compound; space group; case; functional; effective mass of electrons [m_e]
BiSbAs₂O₁₀; P-1, #2; +2% equibiaxial strain in (100); LAK; 0.67